a photovoltaic cell's simulation (drift-diffusion, with HSE06's gap and AMSET on r2SCAN's bands) gives In3Te4Br (space group Cc) a solar cell efficiency of 15.9 %, a fill factor under solar illumination of 79 %, a short-circuit responsivity under the solar spectrum of 240 mA/W and a PV cell open circuit voltage under solar irradiation of 0.84 V.